trigonal GaAlAsSb (space group P3m1, no. 156), +1.6% biaxial strain in the (0001) plane, other dimensions held
functional: PET-OMat-S (machine-learned potential)
ΔE vs. the undeformed cell: 5.551 meV per atom
mean in-plane stress σ∥ (positive = tensile): 1.991 GPa